Calculated properties

Calculations on In3PAs2 [Cm, No. 8] with HISS (remark: doubtful: it includes the strain energy of another functional's geometry) yield a relative energy vs. the Pm ordering with 44% heteroatomic pairs of 2.000 meV/atom.